Relaxed structures from a DFT study of Ru substituting for Si at the Σ11 (113)[1-10] symmetric tilt grain boundary in fluorite NiSi2

They can include metastable forms and reference structures, such as a clean host or a free molecule. Learned potentials proposed many of the starting structures, and made any amorphous part.

A slab (42 Ni, 1 Ru and 83 Si atoms), relaxed in r2SCAN with the first 21 atoms held:
126
Lattice="5.7128 -6.3158 0 5.7128 6.3158 0 0 0 35.05" pbc="T T F"
Ni 3.911 -2.376 16.39
Ni 7.72 -2.376 16.39
Ni 5.816 3.94 16.39
Si 3.719 -0.104 16.989
Si 7.528 -0.104 16.989
Si 5.624 6.212 16.989
Si 3.239 -3.394 18.323
Si 7.047 -3.394 18.323
Si 5.179 -1.893 18.329
Si 8.988 -1.893 18.329
Ni 1.791 0.472 18.328
Ni 5.599 0.472 18.328
Ni 9.408 0.472 18.328
Si 5.143 2.922 18.323
Si 7.084 4.423 18.329
Si 3.718 -0.099 19.673
Si 7.527 -0.099 19.673
Si 5.623 6.217 19.673
Ni 3.9 -2.373 20.252
Ni 7.709 -2.373 20.252
Ni 5.804 3.943 20.252
Si 5.506 -2.716 6.441
Si 7.531 3.419 6.5
Ni 1.862 -0.601 6.867
Ni 5.7 -0.522 6.953
Ni 9.493 -0.331 6.952
Si 9.503 1.94 7.039
Si 1.95 1.659 7.134
Si 5.796 1.819 7.218
Ru 7.614 -2.32 7.667
Si 5.732 -6.223 7.926
Si 3.781 0.036 7.895
Si 7.595 0.183 7.908
Ni 3.861 2.303 8.511
Ni 5.711 -3.971 8.56
Ni 7.694 2.36 8.643
Si 9.704 -1.692 8.723
Si 1.941 -1.676 8.818
Si 5.657 -1.665 8.886
Si 7.665 -3.471 9.739
Si 3.857 -3.395 9.726
Si 5.734 2.901 9.668
Ni 7.661 -1.104 10.039
Ni 5.767 5.216 10.044
Ni 3.814 -1.068 10.062
Si 5.741 -5.152 10.482
Si 7.671 1.143 10.513
Si 3.832 1.188 10.477
Si 5.753 -0.551 11.221
Si 9.562 -0.574 11.204
Si 1.931 -0.552 11.251
Ni 5.742 1.721 11.729
Ni 1.927 1.709 11.759
Ni 9.568 1.708 11.762
Si 3.847 -2.295 12.04
Si 7.664 -2.295 12.019
Si 5.755 4.022 12.03
Si 5.746 -4.031 12.966
Si 3.84 2.28 12.95
Si 7.649 2.276 12.95
Ni 1.946 -1.738 13.219
Ni 5.761 -1.72 13.2
Ni 9.562 -1.73 13.206
Si 1.934 0.52 13.745
Si 5.744 0.534 13.73
Si 9.556 0.523 13.74
Si 3.851 -1.199 14.478
Si 7.658 -1.198 14.475
Si 5.75 5.114 14.477
Ni 5.741 -5.243 14.966
Ni 3.834 1.076 14.956
Ni 7.64 1.075 14.957
Si 5.789 -2.89 15.267
Si 3.882 3.423 15.269
Si 7.691 3.418 15.275
Si 1.911 1.608 16.236
Si 5.717 1.608 16.231
Si 9.524 1.607 16.231
Si 1.895 1.613 20.427
Si 5.703 1.614 20.427
Si 9.512 1.614 20.427
Si 5.775 -2.888 21.383
Si 3.871 3.427 21.383
Si 7.679 3.428 21.382
Ni 5.723 -5.227 21.7
Ni 3.819 1.088 21.7
Ni 7.627 1.089 21.699
Si 3.832 -1.189 22.165
Si 7.64 -1.188 22.165
Si 5.736 5.127 22.165
Si 1.921 0.548 22.941
Si 5.729 0.548 22.94
Si 9.538 0.548 22.94
Ni 1.93 -1.717 23.414
Ni 5.738 -1.717 23.415
Ni 9.547 -1.717 23.414
Si 5.726 -4.016 23.712
Si 3.822 2.299 23.712
Si 7.63 2.299 23.712
Si 3.834 -2.265 24.617
Si 7.642 -2.265 24.617
Si 5.738 4.05 24.617
Ni 1.918 1.759 24.919
Ni 5.726 1.759 24.919
Ni 9.535 1.759 24.919
Si 1.93 -0.53 25.399
Si 5.738 -0.53 25.399
Si 9.547 -0.53 25.399
Si 5.728 -5.104 26.186
Si 3.824 1.211 26.186
Si 7.632 1.212 26.186
Ni 3.834 -1.063 26.529
Ni 7.643 -1.063 26.529
Ni 5.738 5.253 26.528
Si 3.832 -3.353 27.046
Si 7.64 -3.353 27.046
Si 5.736 2.963 27.046
Si 1.924 -1.545 27.979
Si 5.733 -1.545 27.979
Si 9.542 -1.545 27.979
Ni 5.735 -3.908 28.076
Ni 3.831 2.408 28.076
Ni 7.639 2.408 28.076
Si 5.739 -6.203 28.564
Si 3.835 0.113 28.564
Si 7.643 0.113 28.564

A slab (42 Ni, 1 Ru and 83 Si atoms), relaxed in r2SCAN with the first 21 atoms held:
126
Lattice="5.7128 -6.3158 0 5.7128 6.3158 0 0 0 35.05" pbc="T T F"
Ni 3.911 -2.376 16.39
Ni 7.72 -2.376 16.39
Ni 5.816 3.94 16.39
Si 3.719 -0.104 16.989
Si 7.528 -0.104 16.989
Si 5.624 6.212 16.989
Si 3.239 -3.394 18.323
Si 7.047 -3.394 18.323
Si 5.179 -1.893 18.329
Si 8.988 -1.893 18.329
Ni 1.791 0.472 18.328
Ni 5.599 0.472 18.328
Ni 9.408 0.472 18.328
Si 5.143 2.922 18.323
Si 7.084 4.423 18.329
Si 3.718 -0.099 19.673
Si 7.527 -0.099 19.673
Si 5.623 6.217 19.673
Ni 3.9 -2.373 20.252
Ni 7.709 -2.373 20.252
Ni 5.804 3.943 20.252
Si 5.75 -2.815 6.494
Si 3.846 3.501 6.495
Si 7.655 3.501 6.495
Ni 1.943 -0.483 6.907
Ni 5.751 -0.482 6.907
Ni 9.559 -0.482 6.907
Si 1.937 1.875 7.083
Si 5.746 1.875 7.082
Si 9.554 1.875 7.082
Si 5.752 -6.23 7.937
Si 3.848 0.086 7.937
Si 7.656 0.086 7.938
Ni 5.747 -3.958 8.574
Ni 3.842 2.358 8.573
Ni 7.651 2.358 8.574
Si 1.94 -1.66 8.81
Si 5.749 -1.66 8.809
Si 9.557 -1.66 8.809
Si 3.842 -3.405 9.694
Si 7.651 -3.405 9.694
Si 5.747 2.911 9.694
Ni 3.846 -1.089 10.036
Ni 7.654 -1.09 10.037
Ni 5.75 5.226 10.036
Si 5.742 -5.142 10.488
Si 3.838 1.173 10.487
Si 7.646 1.173 10.488
Si 1.941 -0.551 11.231
Si 5.75 -0.551 11.231
Si 9.558 -0.551 11.231
Ni 1.931 1.724 11.744
Ni 5.74 1.724 11.745
Ni 9.548 1.724 11.745
Si 3.85 -2.286 12.029
Si 7.658 -2.286 12.03
Si 5.755 4.03 12.03
Si 5.74 -4.032 12.956
Si 3.836 2.283 12.956
Si 7.644 2.284 12.956
Ni 1.946 -1.725 13.211
Ni 5.754 -1.725 13.212
Ni 9.563 -1.726 13.212
Si 1.932 0.533 13.731
Si 5.741 0.533 13.732
Si 9.549 0.532 13.731
Si 3.846 -1.198 14.478
Si 7.655 -1.198 14.478
Si 5.751 5.118 14.478
Ni 5.734 -5.241 14.957
Ni 3.83 1.076 14.958
Ni 7.638 1.075 14.957
Si 5.787 -2.894 15.269
Si 3.883 3.422 15.269
Si 7.691 3.422 15.268
Si 1.904 1.607 16.232
Si 5.714 1.608 16.232
Si 9.522 1.607 16.231
Si 1.891 1.616 20.427
Si 5.694 1.613 20.425
Si 9.512 1.612 20.425
Si 5.778 -2.894 21.369
Si 3.869 3.406 21.401
Si 7.679 3.418 21.366
Ni 5.721 -5.23 21.702
Ni 3.809 1.08 21.689
Ni 7.618 1.083 21.68
Si 3.834 -1.189 22.167
Si 7.638 -1.192 22.168
Si 5.736 5.124 22.167
Si 1.928 0.546 22.949
Si 5.713 0.544 22.947
Si 9.522 0.532 22.916
Ni 1.93 -1.736 23.404
Ni 5.744 -1.736 23.4
Ni 9.548 -1.723 23.402
Si 5.705 -4.026 23.709
Si 7.608 2.287 23.684
Si 3.807 2.269 23.766
Si 3.844 -2.291 24.6
Si 7.642 -2.305 24.595
Si 5.729 4.03 24.619
Ni 1.848 1.738 24.913
Ni 9.482 1.736 24.884
Ni 5.753 1.757 24.889
Si 1.997 -0.552 25.351
Si 5.696 -0.526 25.407
Si 9.554 -0.55 25.38
Si 5.633 -5.112 26.1
Si 7.589 1.165 26.161
Ni 7.66 -1.085 26.479
Ni 5.739 5.255 26.535
Ni 3.852 -1.204 26.569
Si 3.759 -3.459 27.045
Si 7.68 -3.343 27.015
Si 5.712 2.905 26.983
Ru 1.98 0.537 27.455
Si 1.88 -1.842 27.877
Si 5.826 -1.593 27.93
Ni 5.713 -3.92 28
Si 9.535 -1.543 27.96
Ni 7.582 2.24 28.121
Ni 3.844 2.486 28.054
Si 4.222 0.325 28.201
Si 5.535 -6.108 28.571
Si 7.637 -0.025 28.593

A slab (42 Ni, 1 Ru and 83 Si atoms), relaxed in r2SCAN with the first 21 atoms held:
126
Lattice="5.7128 -6.3158 0 5.7128 6.3158 0 0 0 35.05" pbc="T T F"
Ni 3.911 -2.376 16.39
Ni 7.72 -2.376 16.39
Ni 5.816 3.94 16.39
Si 3.719 -0.104 16.989
Si 7.528 -0.104 16.989
Si 5.624 6.212 16.989
Si 3.239 -3.394 18.323
Si 7.047 -3.394 18.323
Si 5.179 -1.893 18.329
Si 8.988 -1.893 18.329
Ni 1.791 0.472 18.328
Ni 5.599 0.472 18.328
Ni 9.408 0.472 18.328
Si 5.143 2.922 18.323
Si 7.084 4.423 18.329
Si 3.718 -0.099 19.673
Si 7.527 -0.099 19.673
Si 5.623 6.217 19.673
Ni 3.9 -2.373 20.252
Ni 7.709 -2.373 20.252
Ni 5.804 3.943 20.252
Si 7.653 3.289 6.54
Si 6.265 -2.742 6.591
Si 3.342 3.571 6.587
Ni 1.942 -0.789 6.886
Ni 5.826 -0.516 6.927
Ni 9.485 -0.515 6.923
Ru 1.941 1.762 7.206
Si 5.886 1.772 7.216
Si 9.417 1.772 7.222
Si 5.803 -6.202 7.851
Si 3.793 0.113 7.854
Si 7.656 0.058 8.062
Ni 5.568 -3.945 8.521
Ni 4.023 2.372 8.521
Ni 7.651 2.28 8.739
Si 1.94 -1.749 8.846
Si 5.713 -1.659 8.836
Si 9.598 -1.657 8.833
Si 7.652 -3.512 9.466
Si 3.821 -3.398 9.743
Si 5.77 2.919 9.743
Ni 3.838 -1.071 10.03
Ni 5.759 5.246 10.03
Ni 7.657 -1.184 10.061
Si 5.718 -5.127 10.464
Si 3.864 1.189 10.461
Si 7.646 1.087 10.589
Si 5.744 -0.566 11.239
Si 9.566 -0.566 11.241
Si 1.942 -0.539 11.217
Ni 1.933 1.727 11.677
Ni 5.741 1.711 11.786
Ni 9.55 1.71 11.786
Si 3.846 -2.287 12.034
Si 7.66 -2.317 12.039
Si 5.759 4.03 12.035
Si 5.758 -4.037 12.938
Si 3.82 2.278 12.939
Si 7.645 2.28 12.978
Ni 1.947 -1.723 13.207
Ni 5.747 -1.733 13.219
Ni 9.572 -1.733 13.22
Si 1.933 0.538 13.699
Si 5.736 0.522 13.755
Si 9.555 0.522 13.755
Si 3.841 -1.196 14.481
Si 7.656 -1.204 14.47
Si 5.756 5.12 14.482
Ni 5.751 -5.237 14.954
Ni 3.816 1.078 14.955
Ni 7.639 1.069 14.975
Si 5.789 -2.897 15.273
Si 3.882 3.419 15.273
Si 7.691 3.423 15.271
Si 1.906 1.608 16.237
Si 5.708 1.606 16.231
Si 9.53 1.607 16.231
Si 1.894 1.613 20.427
Si 5.702 1.613 20.427
Si 9.513 1.614 20.427
Si 5.774 -2.889 21.383
Si 3.87 3.426 21.383
Si 7.679 3.427 21.382
Ni 5.723 -5.227 21.701
Ni 3.818 1.088 21.701
Ni 7.627 1.088 21.699
Si 3.831 -1.189 22.165
Si 7.64 -1.189 22.165
Si 5.735 5.127 22.165
Si 1.921 0.548 22.941
Si 5.729 0.547 22.94
Si 9.538 0.547 22.94
Ni 1.929 -1.717 23.414
Ni 5.738 -1.717 23.414
Ni 9.546 -1.717 23.414
Si 5.726 -4.017 23.713
Si 3.821 2.299 23.713
Si 7.63 2.299 23.712
Si 3.833 -2.266 24.616
Si 7.642 -2.267 24.617
Si 5.737 4.049 24.616
Ni 1.917 1.758 24.919
Ni 5.726 1.758 24.919
Ni 9.534 1.758 24.919
Si 1.929 -0.531 25.399
Si 5.737 -0.531 25.399
Si 9.546 -0.531 25.399
Si 5.727 -5.106 26.186
Si 3.823 1.21 26.186
Si 7.631 1.21 26.186
Ni 3.833 -1.065 26.529
Ni 7.642 -1.064 26.529
Ni 5.737 5.251 26.528
Si 3.83 -3.355 27.045
Si 7.639 -3.355 27.046
Si 5.735 2.961 27.046
Si 1.924 -1.547 27.979
Si 5.733 -1.547 27.979
Si 9.541 -1.547 27.979
Ni 5.734 -3.91 28.076
Ni 3.83 2.406 28.076
Ni 7.638 2.406 28.076
Si 5.737 -6.205 28.563
Si 3.833 0.111 28.563
Si 7.641 0.111 28.564

A slab (42 Ni and 84 Si atoms), relaxed in r2SCAN with the first 21 atoms held:
126
Lattice="5.7128 -6.3158 0 5.7128 6.3158 0 0 0 35.05" pbc="T T F"
Ni 3.911 -2.376 16.39
Ni 7.72 -2.376 16.39
Ni 5.816 3.94 16.39
Si 3.719 -0.104 16.989
Si 7.528 -0.104 16.989
Si 5.624 6.212 16.989
Si 3.239 -3.394 18.323
Si 7.047 -3.394 18.323
Si 5.179 -1.893 18.329
Si 8.988 -1.893 18.329
Ni 1.791 0.472 18.328
Ni 5.599 0.472 18.328
Ni 9.408 0.472 18.328
Si 5.143 2.922 18.323
Si 7.084 4.423 18.329
Si 3.718 -0.099 19.673
Si 7.527 -0.099 19.673
Si 5.623 6.217 19.673
Ni 3.9 -2.373 20.252
Ni 7.709 -2.373 20.252
Ni 5.804 3.943 20.252
Si 7.765 -1.025 5.823
Si 5.879 -2.884 6.518
Si 7.6 3.449 6.518
Ni 1.894 -0.555 6.926
Ni 5.828 -0.568 6.896
Ni 9.531 -0.29 6.942
Si 9.573 1.981 7.018
Si 1.881 1.787 7.212
Si 5.837 1.79 7.19
Si 3.858 0.033 7.893
Si 5.76 -6.209 8.002
Si 7.643 0.113 8.059
Ni 3.869 2.311 8.465
Ni 5.735 -3.952 8.647
Ni 7.689 2.335 8.636
Si 9.577 -1.695 8.706
Si 1.928 -1.69 8.832
Si 5.727 -1.672 8.846
Si 7.71 -3.403 9.641
Si 3.852 -3.401 9.737
Si 5.722 2.91 9.654
Ni 3.831 -1.087 10.056
Ni 7.66 -1.119 10.055
Ni 5.747 5.204 10.065
Si 3.846 1.179 10.439
Si 5.731 -5.167 10.52
Si 7.666 1.15 10.537
Si 1.938 -0.553 11.242
Si 5.745 -0.557 11.236
Si 9.56 -0.572 11.224
Ni 1.948 1.722 11.718
Ni 5.734 1.718 11.727
Ni 9.555 1.707 11.786
Si 3.849 -2.294 12.046
Si 7.664 -2.3 12.034
Si 5.75 4.016 12.038
Si 3.839 2.283 12.944
Si 5.757 -4.032 12.951
Si 7.637 2.28 12.959
Ni 1.944 -1.734 13.221
Ni 5.755 -1.728 13.217
Ni 9.562 -1.732 13.221
Si 1.939 0.526 13.721
Si 5.739 0.53 13.727
Si 9.552 0.519 13.751
Si 3.845 -1.198 14.481
Si 7.654 -1.198 14.478
Si 5.75 5.117 14.479
Ni 5.748 -5.24 14.956
Ni 3.832 1.077 14.952
Ni 7.634 1.075 14.962
Si 5.789 -2.894 15.273
Si 3.883 3.418 15.275
Si 7.691 3.421 15.278
Si 1.911 1.608 16.233
Si 5.713 1.608 16.233
Si 9.526 1.608 16.228
Si 1.894 1.614 20.427
Si 5.701 1.614 20.427
Si 9.512 1.614 20.427
Si 5.774 -2.889 21.382
Si 3.87 3.427 21.383
Si 7.679 3.427 21.382
Ni 5.722 -5.227 21.7
Ni 3.817 1.088 21.7
Ni 7.626 1.089 21.699
Si 3.831 -1.189 22.165
Si 7.64 -1.189 22.165
Si 5.735 5.127 22.165
Si 1.92 0.548 22.94
Si 5.728 0.548 22.94
Si 9.537 0.548 22.94
Ni 1.929 -1.717 23.414
Ni 5.737 -1.717 23.414
Ni 9.546 -1.717 23.414
Si 5.725 -4.016 23.712
Si 3.821 2.299 23.712
Si 7.629 2.299 23.711
Si 3.833 -2.265 24.617
Si 7.642 -2.266 24.617
Si 5.737 4.05 24.617
Ni 1.917 1.759 24.919
Ni 5.725 1.759 24.918
Ni 9.534 1.759 24.919
Si 1.929 -0.53 25.399
Si 5.737 -0.53 25.399
Si 9.546 -0.53 25.399
Si 5.727 -5.104 26.186
Si 3.822 1.211 26.185
Si 7.631 1.212 26.186
Ni 3.833 -1.063 26.529
Ni 7.642 -1.063 26.529
Ni 5.737 5.253 26.529
Si 3.83 -3.353 27.045
Si 7.639 -3.353 27.045
Si 5.735 2.962 27.045
Si 1.924 -1.545 27.979
Si 5.732 -1.545 27.979
Si 9.541 -1.545 27.979
Ni 5.734 -3.908 28.076
Ni 3.83 2.408 28.076
Ni 7.638 2.408 28.076
Si 5.738 -6.203 28.563
Si 3.834 0.112 28.563
Si 7.642 0.113 28.563
